- isolated hafnium atom on a free-standing hexagonal BN monolayer with a divacancy, transition-state structure for through-plane migration across the sheet: r²SCAN+rVV10 deformation energy of the sheet 1.60 eV
- the gas-phase dissociation ZrH2F⁻ → ZrH2⁻ + F: ωB97M-V//ωB97X-D3(BJ) (remark: not checked against measurements; a ground state's spin is unsure) E_diss at 0 K 6.98 eV
- gas-phase dissociative ionization e⁻ + HfCp2(OH) → HfCp2 + OH⁺ + 2 e⁻: ωB97M-V//ωB97X-D3(BJ) (remark: not checked against measurements; a ground state's spin is unsure) reaction threshold energy from thermochemistry at 0 K 18.54 eV
- the gas-phase dissociative ionization e⁻ + HfCl3(O2CH) → HfCl2(O2CH) + Cl⁺ + 2 e⁻: PBE0-D3(BJ)//ωB97X-D3(BJ) (remark: not checked against measurements) reaction threshold energy from thermochemistry at 0 K 18.10 eV
- amorphous InGaZnO4, Zn atom (bonded to 4 O; to 5 O without the defect; 2.35 Å from the defect) at an O vacancy (charge +2; the missing O was bonded to 1 In and 2 Zn; nearest metals In at 2.2 Å, Zn at 2.4 Å, Zn at 2.5 Å, Ga at 2.7 Å and Ga at 2.8 Å): r2SCAN meta-GGA (remark: such values missed their lab check; a learned potential made the glass) electric quadrupole interaction constant C_Q(⁶⁷Zn) -16.5 MHz, asymmetry parameter η of the electric field gradient tensor 0.78
- Σ57 (445)[1-10] symmetric tilt grain boundary in CsCl-type NiAl: r2SCAN meta-GGA shortest Al-Al contact 2.68 Å, closest Al-Ni approach 2.24 Å, shortest Ni-Ni contact 2.29 Å
- gas-phase abstraction pathway from ZrF4 + CH3 to ZrF3 + CH3F: ωB97M-V//ωB97X-D3(BJ) κ_Eckart (highest TS, 100 °C) 2.1, κ_Eckart (highest TS, 200 °C) 1.6, κ_Eckart (highest TS, 300 °C) 1.4, κ_Eckart (highest TS, 400 °C) 1.3
- wurtzite ZnO with Li on 8.33% of the cation sites and In on 8.33% of the cation sites, stress-free, one quasi-random Zn40Li4In4O48 cell: r2SCAN meta-GGA (remark: not checked against measurements) static dielectric tensor component ε11 = ε22 at constant strain (3 ∥ c) 9.23, static relative permittivity εr along c at constant strain 11.03
- initially bare bixbyite In2O3(111), after adsorbing 1.7 HBr per nm², removal of one surface atom as H2O(g), 1.78 nm² cell: HSE06//r²SCAN+rVV10 (remark: not checked against measurements; an upper bound) lowest-energy removal cost among the sites examined, any ligands taken off the surface 2.33 eV
- O at an interstitial site in amorphous In-Ga oxide (In:Ga = 1:2 at. ratio), peroxide dumbbell when relaxed at charge 0, O–Ga 2.00 Å and O–In 2.27 Å at one end, O–Ga 1.91/2.02 Å at the other: HISS (remark: a learned potential made the glass; not checked against measurements, and a related check on crystals missed; one site in one model) (-2/0) transition level below the conduction band 1.50 eV, (-2/0) transition level above the valence band 2.50 eV
- wurtzite GaN, N antisite on the Ga site, charge state +3, total spin 1/2, point group approx. Cs: PBEsol on HSE06 geometries spin population summed over all Ga atoms 0.01 electrons, spin population summed over all N atoms 0.99 electrons
- an Al dangling bond (backed by three N) near the interface of Si3N4 on the polar faces of Al0.25Ga0.75N, 0.7 Å into the Al0.25Ga0.75N from interface 1, the metal face, (0001), of Al0.25Ga0.75N against Si3N4, total charge 0, reaction: among the atoms of Al-H + HF, a step that breaks Al-H and N-H and forms H-H: r2SCAN meta-GGA (remark: one path at one site in one model; a more direct path may be much lower; not checked against measurements) Ea,fwd 0.30 eV, reverse barrier 0.49 eV
- a 4-atom Sn cluster on bare β-Mo2N(001), lowest form found, unreacted with the surface: DFT (PBEsol) (remark: the same calculation in r2SCAN+rVV10 missed its lab check; the program warned about an electronic state) energy released per atom on forming the adsorbed cluster from free gas-phase atoms (positive if exothermic) 4.48 eV
- AlN(10-10), with one NH2 on each top Al and one H on each top N, after adsorbing 4.3 HF per nm², removal of one surface atom as NH3(g), 0.93 nm^2 surface supercell: rev-vdW-DF2//r²SCAN+rVV10 (remark: not checked against measurements; an upper bound) lowest-energy removal cost among the sites examined, any ligands taken off the surface 0.49 eV
- an extra Ga atom in amorphous SiOₓ with x = 1.5, mean over cells' lowest sites: r²SCAN+rVV10 on r²SCAN geometries (remark: not checked against measurements; the glass is a bond-switching model; charge or spin leaves the guest in some cells; a charge between them is left out, as it didn't stay on the guest; inside a band) (+1/+3) transition level above the valence band -0.97 eV
- gas-phase dissociation MoMe3 → MoMe2 + CH3: CCSD(T)//ωB97X-D3(BJ) (remark: not checked against measurements) ΔE_diss(0 K) 2.48 eV
- bare RuAl(110), surface Al atom (bonded to 6 Ru and 3 Al, and to Ta of the adsorbate; 0.1 Å below the adsorbate-free surface's top heavy atom) beside reacted Ta(NMe2)5 (split into C8H24N4Ta (on Al and Ru), C2H5N (on Al and Ru) and H (on Ru)), coverage 1.00 per nm²: RPBE ΔSCF on r²SCAN+rVV10 geometries (remark: its lab check passed, but had no case like this; its calibration, in a metal, may not carry over; other products may be lower) BE(Al 2p3/2) relative to the Fermi edge with single-line experimental calibration 71.82 eV
- CH3NCH adsorbed on Si-terminated NiSi2(111): rev-vdW-DF2 adsorbate net charge from Bader charge analysis -1.34 e, ΔWF on adsorption, 1.15 nm² per adsorbate -0.42 eV, highest-frequency harmonic mode of the adsorbate 3009 cm^-1
- Ru(0001) (clean), band of the antisymmetric deformation of CH3 bonded to C (2 modes per cell) at the reacting site before the step Et* + H* → C2H6 (earlier: C2H6 dissociates at a bond to H), supercell cross-section 1.0 nm²: r²SCAN+rVV10 (remark: not checked against measurements) IR intensity per cell from the dynamic dipole normal to the surface 0.1 km/mol
- gas-phase ion-pair formation e⁻ + SnCl(OEt) → SnCl⁻ + OEt⁺ (rearranged) + e⁻: r²SCAN-D4//ωB97X-D3(BJ) (remark: not checked against measurements) reaction threshold energy from thermochemistry at 0 K 8.28 eV
- structurally rearranged fluorine-bearing amorphous HfO2 that has adsorbed 3.3 HF molecules per square nanometer, reaction HF(g) → HF(surface, split or whole), 1.20 nm^2 surface supercell: HSE06//r²SCAN+rVV10 (remark: not checked against measurements; a rebuilt layer, which a real surface needn't reach; one patch of a glass that a learned potential made) ΔEr averaged over coverage from 0 to this value -1.15 eV, coverage-averaged reaction energy, 1.7 nm⁻² → this coverage -1.23 eV
- α-quartz SiO2 (P3_221, trigonal), defect pair of a H interstitial and a Ga-on-Si substitution, N↑ − N↓ equivalent to 1 μB at q = +1 and 0 μB at q = 0: DD-r²SCAN (remark: such barriers missed their lab check, and real ones can be far lower) Marcus barrier height for hole trapping at the defect with charge 0 0.01 eV
- one B-for-Si substitution 3.1 Å deep in PtSi(011) with Si termination, axis convention b < a < c: rev-vdW-DF2 (remark: this method missed its lab check on pure metals) E_subst for B replacing Si, with μ(B) = E(BH3, gas) − (3/2)E(H2, gas) and μ(Si) = E(solid Si) per atom 0.22 eV, E_seg (vs. equivalent site 5.1 Å deep, negative when this site is preferred) -0.10 eV
- gaseous CoCl(OH), name: chloro(hydroxo)cobalt: B2GP-PLYP-D3(BJ)//ωB97X-D3(BJ) (remark: not checked against measurements; spin-contaminated) vertical EA 1.55 eV, adiabatic electron affinity Eea 1.73 eV
- gas-phase reaction HfCl4 + SiH(OSiH3)3 → Hf(Si(OSiH3)3)Cl3 + HCl, second reactant: a molecular model of a hydride; surface modeled: silica: ωB97X-D3(BJ) bond length r(Hf–Cl) (reactant 1, reacting bond) 2.31 Å, MBO(Hf–Cl) for the reacting bond in the first reactant 1.17, q(Hf) (Hirshfeld, reactant 1) 0.66 e, d(H–Si) of the reacting bond in the second reactant 1.47 Å, BO_Mayer(H–Si) of the reacting bond in reactant 2 0.97
- cluster of 3 Mo atoms on Ir(111), lowest-lying isomer found, unreacted with the support: DFT (PBEsol) (remark: the same calculation in r2SCAN+rVV10 missed its lab check) average adatom–adatom binding energy per atom of the cluster, isolated-adatom reference (positive = attractive) 0.38 eV, energy to remove one atom from the cluster as an isolated adatom 1.18 eV, energy per metal atom referenced to the bulk phase of the metal 0.90 eV, energy released per atom on forming the adsorbed cluster from free gas-phase atoms (positive if exothermic) 6.22 eV
- Cl on Se's site in free-standing monolayer WSSe (Janus 2H): dielectric-dependent range-separated hybrid r²SCAN (remark: a further charge may be stable) favoured charge state q for EF in the middle of the gap 1 e, highest accessible stable charge state q 1 e, lowest stable charge state -1 e
- aqueous cleavage of the Si-N bond of Si(OSi(OH)3)(OH)2-NHSiH3 (a cluster model of nitride with silica on it) by acid hydrolysis with H3O⁺, 3 additional explicit water molecules, 1 M etchant, associative mechanism: ωB97M-V/C-PCM//B3LYP-D4 (remark: this method missed its lab check; ωB97M-V's Si-N barriers are far below those from measured etch rates) overall free-energy barrier ΔG‡ (25 °C, largest climb from the reactants or any earlier minimum) 35.1 kJ/mol, log10 of the per-bond transition state theory rate in s⁻¹ at 25 °C in 1 M etchant 6.6
- Si-doped Σ11 (113)[1-10] symmetric tilt grain boundary in fcc Cu, one segregated atom for every 0.85 nm² of boundary: r2SCAN meta-GGA (remark: not checked against measurements) ΔE_seg,FS from substitutional bulk Cu, minimum-energy site on either fracture surface, negative if bound -0.47 eV
- the gas-phase ion-pair formation e⁻ + SeCl(OMe) → SeCl⁻ + OCH3⁺ (rearranged) + e⁻: PBE0-D3(BJ)//ωB97X-D3(BJ) (remark: not checked against measurements) reaction threshold energy from thermochemistry at 0 K 7.21 eV
- Al(CH3)2Br dissociation into Al(CH3)Br and CH3 on the Al-terminated (110) surface of γ-TiAl: r²SCAN+rVV10//rev-vdW-DF2 (remark: the same calculation in rev-vdW-DF2 missed its lab check; the saddle has no imaginary mode on a rigid slab; the slab's lower magnetic state isn't used; the top lies below the separated reactants or products) forward barrier Ea,fwd, referenced to the adsorbed reactant 0.01 eV, ETS − E(gas-phase reactant) -1.50 eV
- the gas-phase dissociative electron attachment e⁻ + GeHMeCl2 → GeMeCl2⁻ + H: r²SCAN-D4//ωB97X-D3(BJ) (remark: not checked against measurements) reaction threshold energy from thermochemistry at 0 K 0.51 eV